GaRh2YSi (P4/nmm, No. 129), (100) slab, 6.1 Å film / AM05 / density of electronic states g(E) within roughly 0.2 eV on either side of the Fermi level: 0.467 states/eV per atom
TiHf2NbC4 (R3m), neutral Ti-on-Nb antisite, 32-atom cell, from the pure elements / PET-OMat-S (machine-learned potential) / E_form: -0.5 eV